Simulation summary

AM05 predicts that Cu1 Mn2 S4 (Fd-3m) (at 1.5 GPa) has a calculated VBM–CBM gap of 0.00 eV. LDA gives TaVO5 (Pm) (at 9 GPa) a calculated VBM–CBM gap of 1.06 eV. r²SCAN+rVV10 predicts that Pb3 S6 Sn2 Zn1 (P4mm) (at 0.5 GPa) has a calculated VBM–CBM gap of 0.35 eV. r²SCAN+D3(BJ) gives Mo2 S1 Se2 Te1 (P21/m) (-1.2% biaxial strain in the (001) plane) a calculated VBM–CBM gap of 1.06 eV.